Simulation summary

1. Co_4 on single-layer MoTe2, lowest heaped or upright form: r2SCAN+rVV10 (remark: an atom lies within the surface) closest Co···Co contact within the cluster 2.28 Å, shortest distance to a surface Mo atom 2.32 Å, sum of the Bader charges of the cluster atoms 0.05 e, cluster-projected net spin moment, Hirshfeld scheme 6.3 μ_B, adhesion energy relative to the free cluster frozen in its supported geometry (positive = bound) 4.44 eV
2. Co_3 on clean rutile TiO2(110), lowest heaped or upright form: r2SCAN+rVV10 (remark: the lowest form lies wholly beneath the top layer; depends on the slab's thickness) closest Co···Co contact within the cluster 2.27 Å, shortest distance to a surface O atom 2.01 Å, sum of the Bader charges of the cluster atoms 1.26 e, cluster-projected net spin moment, Hirshfeld scheme 6.3 μ_B, adhesion energy relative to the free cluster frozen in its supported geometry (positive = bound) 5.09 eV
3. 2-atom Co cluster on α-cristobalite SiO2(101) at 4.9 Cl nm⁻², lowest heaped or upright form: r2SCAN+rVV10 closest Co···Co contact within the cluster 2.18 Å, shortest distance to a surface Cl atom 2.35 Å, sum of the Bader charges of the cluster atoms 0.10 e, cluster-projected net spin moment, Hirshfeld scheme 4.0 μ_B, adhesion energy relative to the free cluster frozen in its supported geometry (positive = bound) 0.66 eV